Simulation summary

crystal; symmetry; system; method; remark; result; measured
CuCo2MnN; P2/m; Ag at the Cu position (Ag_{Cu}), 1 of 6 replaced; HSE06; doubtful; ΔE_sub 0.11 eV; -
Mo3TiZr2N6; P312; neutral vacancy on the Mo sublattice (V_{Mo}) (site 1 of 3), simulation box of 36 atoms; r2SCAN-L; -; average DOS within approximately ±0.4 eV of the Fermi level 0.337 states/eV per atom; -
FrGaP; Immm; -; PET-MAD-S 1.6 (machine-learned potential); -; V/N 34.3 Å³/atom; -
Ga4Ni4Ru3FeMn4; P-43m; -; LDA; -; magnetic moment 0.97 μB/atom; -
Pt2TiS2Se4; P-3m1; neutral Pt on the Ti site (Pt_{Ti}), supercell size: 36 atoms, reference: pure elements; BEEF-vdW; doubtful: it relaxed to a cell whose proportions differ from the given one's by over 8%; E_f 3.44 eV; -
RbPS3 (1 1 0); Immm; 21.4 Å thick layer; r2SCAN; -; ionization potential (IP) 5.36 eV; -
Mn3Ge; P63/mmc; -; PBEsol; -; "cell length a 5.086 Å; c lattice constant 4.106 Å"; a = 5.347 Å (D0_19, composition Mn3.4Ge)
FeTi2O5; Cmcm; F substituting for O (next to 1 Fe and 3 Ti), 1 in 30; r2SCAN; -; "cell length a 3.769 Å; b-axis lattice constant 9.722 Å; c lattice constant 10.08 Å; average nearest-neighbor distance at the 4-coordinate dopant site 2.241 Å; volumetric strain based on volume per atom 0.657 %"; -
Rh3TaTi2; P4/mmm; neutral Ti on the Rh site (Ti_{Rh}) (next to 4 Rh and 8 Ti), simulation box of 24 atoms; r2SCAN; -; "average outward breathing displacement of the defect's nearest neighbours 0.013 Å; largest host-atom relaxation distance 0.095 Å"; -
Mo3VSeTe7; P3m1; I substituting for Te (site 6 of 7), 1 in 21; TM; -; "net spin magnetization integrated over the cell 1.979 μB; maximum site-projected spin moment 0.675 μB"; -
Pb2FeLiO6; R3; neutral vacancy on the Fe sublattice (V_{Fe}), supercell size: 40 atoms, reference: pure elements; r2SCAN; doubtful: the cell may not be fully relaxed; E_f 4.81 eV; -
Al3Cu8Ru; P3m1; neutral vacancy on the Al sublattice (V_{Al}) (next to 5 Cu and 3 Ru), simulation box of 48 atoms; r2SCAN; -; "average outward breathing displacement of the defect's nearest neighbours -0.311 Å; largest host-atom relaxation distance 2.049 Å"; -
stannite SnHgCu2Te4; -; Mn at the Hg position (Mn_{Hg}), 1 of 4 replaced; PBEsol; -; ΔE_sub 0.54 eV; -
Bi2Te2S; P-1; Sb substituting for Bi (3-fold site), 1 in 12; PBEsol; -; "cell length a 4.303 Å; b-axis lattice constant 6.237 Å; c lattice constant 12.00 Å; average nearest-neighbor distance at the 3-coordinate dopant site 2.564 Å; volumetric strain based on volume per atom -0.293 %"; -
Ga5PAs2Sb2; Cm; (010) surface, 6.1 Å film; HISS; -; calculated direct gap Eg,dir 1.114 eV; -
Y3GeTe2; P-3m1; (10-10) surface, 11.0 Å film; r2SCAN+SOC; -; work function Φ 3.38 eV; -
Ag2Zn3Al2; C2/m; -; SOGGA; -; average DOS within approximately ±0.4 eV of the Fermi level 0.327 states/eV per atom; -
Y2Sc2BBr5; C2/m; Cl substituting for Br (next to 3 Sc and 1 Y), 1 in 15; r2SCAN; -; average DOS within approximately ±0.4 eV of the Fermi level 0.386 states/eV per atom; -
Zr3IrGa5; P-62m; (10-10) surface, 5.7 Å film; HSE06; -; average DOS within approximately ±0.2 eV of the Fermi level 0.442 states/eV per atom; -
Al5PdCo4 (1 0 1); P4/mmm; 8.3 Å thick layer; PBEsol; -; surface energy 2.77 J/m²; -
AlBi2ScO6; P21/c; -; HSE06; -; calculated Eg 3.69 eV; -
GaAlIn2O6; Cm; -; HSE06+D3(BJ); -; "lowest photon energy hν with α ≥ 10 μm⁻¹ 4.947 eV; R at 589 nm 8.703 %; index of refraction n for 589 nm light 1.837; k at 589 nm 0.000; index of refraction n for 193 nm light 2.009; k at 193 nm 0.344"; -
NbYAsO (1 0 0); P4/nmm; 7.9 Å thick layer; r2SCAN; -; work function Φ 3.79 eV; -
NbTi3N; Pm-3m; neutral Nb interstitial (Nb_{i}), supercell size: 35 atoms, reference: pure elements; TM; doubtful: it includes the strain energy of another functional's geometry; E_f 5.01 eV; -